## NbVGe₂Sb₂ (P4mm, no. 99), Zr dopant on a Nb site, 1/4 substitution
r²SCAN+SOC results
energy of substitution: -0.68 eV

## A15 Cr₃Ge, Pb dopant on a Cr site, 1/24 substitution
SevenNet-0 (machine-learned potential) results
energy of substitution: 4.25 eV

## CdSe (Pmmn), S substituting for Se (site 1 of 2), 1 in 12
r²SCAN+rVV10 results
energy of substitution: -0.23 eV

## magnesium carbodiimide (R3̄m, no. 166), Te dopant on a Mg site, 1/8 substitution
r²SCAN+SOC results
remark: doubtful: it includes the strain energy of another functional's geometry
energy of substitution: 7.55 eV